Computed values

At the r²SCAN level, As-doped ZnTe (F-43m, 2.8×10²⁰ cm⁻³, 1.56% of Te sites substituted) (non-SOC calculation, ordered array of charge-neutral dopants, undoped r2SCAN+rVV10 cell parameters) (remark: not checked against measurements) shows a rigid-band Fermi energy measured downward from the valence band edge of the dopant-free host at matched hole density of 0.102 eV and a Fermi-level density of states N(E<sub>F</sub>) for the same number of holes in rigid host bands of 4.2e+21 per eV per cm³. According to LAK on r2SCAN geometries, cubic BN (F-43m) containing 2.7×10²¹ cm⁻³ substitutional C on N sites (3.12% site fraction) (regular array of uncharged dopant atoms, r2SCAN-optimized cell of the undoped host, site point group -43m, spin-orbit effects omitted) (remark: not checked against measurements; another form is close in energy, and other methods may prefer it) has a depth of the Fermi level below the VBM of 0.264 eV and an E<sub>CBM</sub> − E<sub>F</sub> of 5.537 eV. According to r²SCAN, C-doped InSb (F-43m, 4.5×10²⁰ cm⁻³, 3.12% of Sb sites substituted) (non-SOC calculation, ordered array of charge-neutral dopants, undoped r2SCAN+rVV10 cell parameters) (remark: not checked against measurements) has an E<sub>V</sub> − E<sub>F</sub> (undoped host with the same number of holes in jellium) of 0.199 eV. According to HSE06 on r2SCAN+rVV10 geometries, 2H-MoS2 (P63/mmc) with Ta on 3.12% of the Mo sites (5.8×10²⁰ cm⁻³) (bulk layered crystal, periodic array of neutral dopants, at the undoped r2SCAN+rVV10 lattice, no spin-orbit coupling) (remark: not checked against measurements) has a depth of the Fermi level below the VBM of 0.323 eV and an E<sub>CBM</sub> − E<sub>F</sub> of 1.723 eV. At the r²SCAN level, Na-doped CdTe (F-43m, 2.3×10²⁰ cm⁻³, 1.56% of Cd sites substituted) (non-SOC calculation, ordered array of charge-neutral dopants, undoped r2SCAN+rVV10 cell parameters) (remark: not checked against measurements) shows an E<sub>V</sub> − E<sub>F</sub> (undoped host with the same number of holes in jellium) of 0.081 eV. At the LAK on r2SCAN geometries level, Mg-doped InAlP<sub>2</sub> (P-4m2, 1.4×10²¹ cm⁻³, 12.5% of Al sites substituted) (chemically ordered alloy, periodic neutral impurities, r2SCAN lattice of the undoped host, spin-orbit coupling neglected) (remark: not checked against measurements) shows a depth of the Fermi level below the VBM of 0.240 eV and an E<sub>CBM</sub> − E<sub>F</sub> of 2.578 eV. According to HSE06 on r2SCAN+rVV10 geometries, 2H-phase MoTe<sub>2</sub> (P63/mmc) with 2.08% Sb-for-Te substitution (dopant concentration 5.4×10²⁰ cm⁻³) (ordered uncharged dopants in a bulk layered crystal, r2SCAN+rVV10-optimized lattice of the undoped material, spin-orbit effects ignored) (remark: not checked against measurements; the sampled k-points may miss some valleys) has a depth of the Fermi level below the VBM of 0.099 eV and an E<sub>CBM</sub> − E<sub>F</sub> of 1.180 eV. According to r²SCAN, Ge-doped BP (F-43m, 6.7×10²⁰ cm⁻³, 1.56% of P sites substituted) (non-SOC calculation, ordered array of neutral impurities, host at its undoped r2SCAN lattice constants) (remark: not checked against measurements) has an E<sub>V</sub> − E<sub>F</sub> (undoped host with the same number of holes in jellium) of 0.229 eV. At the HSE06 on r2SCAN geometries level, AlSb (F-43m) with Cd on 6.25% of the Al sites (1.1×10²¹ cm⁻³) (periodic array of neutral dopants, at the undoped r2SCAN+rVV10 lattice, no spin-orbit coupling) (remark: not checked against measurements) shows an E<sub>V</sub> − E<sub>F</sub> (undoped host with the same number of holes in jellium) of 0.280 eV. At the HSE06 on r2SCAN geometries level, Tl-doped Si<sub>3</sub>Ge (P-4m2, 1.5×10²¹ cm⁻³, 4.17% of Si sites substituted) (ordered alloy host, neutral dopants in a periodic supercell, site with 2 Si and 2 Ge neighbors, lattice fixed at undoped r2SCAN values, C<sub>2v</sub> site, without spin-orbit coupling) (remark: not checked against measurements; another form is close in energy, and other methods may prefer it) shows a rigid-band Fermi energy measured downward from the valence band edge of the dopant-free host at matched hole density of 0.423 eV and a Fermi-level density of states N(E<sub>F</sub>) for the same number of holes in rigid host bands of 5.9e+21 per eV per cm³. According to TASK on r2SCAN+rVV10 geometries, 2H-phase WS<sub>2</sub> (P63/mmc) with 1% N-for-S substitution (dopant concentration 3.7×10²⁰ cm⁻³) (ordered uncharged dopants in a bulk layered crystal, r2SCAN+rVV10-optimized lattice of the undoped material, spin-orbit effects ignored) (remark: not checked against measurements) has a depth of the Fermi level below the VBM of 0.200 eV and an E<sub>CBM</sub> − E<sub>F</sub> of 1.491 eV. At the LAK on r2SCAN geometries level, Mg-doped GaP (F-43m, 3.9×10²⁰ cm⁻³, 1.56% of Ga sites substituted) (non-SOC calculation, ordered array of neutral impurities, host at its undoped r2SCAN lattice constants) (remark: not checked against measurements) shows a depth of the Fermi level below the VBM of 0.124 eV and an E<sub>CBM</sub> − E<sub>F</sub> of 2.358 eV. At the TASK on r2SCAN geometries level, the F-43m phase of ZnTe with Sb-for-Te substitution at 6.25% of the Te positions (doping level 1.1×10²¹ cm⁻³) (non-SOC calculation, ordered array of charge-neutral dopants, undoped r2SCAN+rVV10 cell parameters) (remark: not checked against measurements) shows a rigid-band Fermi energy measured downward from the valence band edge of the dopant-free host at matched hole density of 0.258 eV and a Fermi-level density of states N(E<sub>F</sub>) for the same number of holes in rigid host bands of 6.8e+21 per eV per cm³. At the HSE06 on r2SCAN geometries level, AlAs (F-43m) with Si on 6.25% of the As sites (1.4×10²¹ cm⁻³) (periodic array of neutral dopants, at the undoped r2SCAN lattice, no spin-orbit coupling) (remark: not checked against measurements) shows a rigid-band Fermi energy measured downward from the valence band edge of the dopant-free host at matched hole density of 0.238 eV and a Fermi-level density of states N(E<sub>F</sub>) for the same number of holes in rigid host bands of 8.6e+21 per eV per cm³. According to TASK on r2SCAN geometries, the F-43m phase of InAs with Hg-for-In substitution at 6.25% of the In positions (doping level 1.1×10²¹ cm⁻³) (non-SOC calculation, ordered array of charge-neutral dopants, undoped r2SCAN+rVV10 cell parameters) (remark: not checked against measurements) has a rigid-band Fermi energy measured downward from the valence band edge of the dopant-free host at matched hole density of 0.292 eV and a Fermi-level density of states N(E<sub>F</sub>) for the same number of holes in rigid host bands of 6.1e+21 per eV per cm³. At the LAK on r2SCAN geometries level, GaSb (F-43m) with Mg on 3.12% of the Ga sites (5.5×10²⁰ cm⁻³) (periodic array of neutral dopants, at the undoped r2SCAN+rVV10 lattice, no spin-orbit coupling) (remark: not checked against measurements) shows a rigid-band Fermi energy measured downward from the valence band edge of the dopant-free host at matched hole density of 0.255 eV and a Fermi-level density of states N(E<sub>F</sub>) for the same number of holes in rigid host bands of 3.4e+21 per eV per cm³. At the TASK on r2SCAN geometries level, the F-43m phase of GaP with Ge-for-P substitution at 6.25% of the P positions (doping level 1.5×10²¹ cm⁻³) (non-SOC calculation, ordered array of neutral impurities, host at its undoped r2SCAN lattice constants) (remark: not checked against measurements) shows an E<sub>V</sub> − E<sub>F</sub> (undoped host with the same number of holes in jellium) of 0.353 eV. At the TASK on r2SCAN geometries level, Cu-doped CdTe (F-43m, 4.5×10²⁰ cm⁻³, 3.12% of Cd sites substituted) (non-SOC calculation, ordered array of charge-neutral dopants, undoped r2SCAN+rVV10 cell parameters) (remark: not checked against measurements) shows an E<sub>V</sub> − E<sub>F</sub> (undoped host with the same number of holes in jellium) of 0.127 eV. According to r²SCAN, germanium (space group Fd-3m) substitutionally doped with magnesium to 3.4×10²⁰ atoms/cm³ (0.781 atomic percent) (periodic arrangement of neutral dopant atoms, undoped bulk r2SCAN cell dimensions, without spin-orbit coupling, E<sub>CBM</sub> evaluated at L) (remark: not checked against measurements) has an E<sub>V</sub> − E<sub>F</sub> (undoped host with the same number of holes in jellium) of 0.327 eV. At the r²SCAN level, zinc-doped InAlP<sub>2</sub> (P-4m2) containing 3.4×10²⁰ cm⁻³ of substitutional Zn_In (3.12% of that sublattice) (chemically ordered alloy, periodic neutral impurities, r2SCAN lattice of the undoped host, spin-orbit coupling neglected) (remark: not checked against measurements) shows a depth of the Fermi level below the VBM of 0.142 eV and an E<sub>CBM</sub> − E<sub>F</sub> of 2.048 eV. At the HSE06 on r2SCAN geometries level, the F-43m phase of BAs with Si-for-As substitution at 3.12% of the As positions (doping level 1.1×10²¹ cm⁻³) (non-SOC calculation, ordered array of neutral impurities, host at its undoped r2SCAN lattice constants) (remark: not checked against measurements) shows a rigid-band Fermi energy measured downward from the valence band edge of the dopant-free host at matched hole density of 0.385 eV and a Fermi-level density of states N(E<sub>F</sub>) for the same number of holes in rigid host bands of 4.7e+21 per eV per cm³. At the r²SCAN level, GaSb (F-43m) with Hg on 3.12% of the Ga sites (5.5×10²⁰ cm⁻³) (periodic array of neutral dopants, at the undoped r2SCAN+rVV10 lattice, no spin-orbit coupling) (remark: not checked against measurements) shows an E<sub>V</sub> − E<sub>F</sub> (undoped host with the same number of holes in jellium) of 0.253 eV.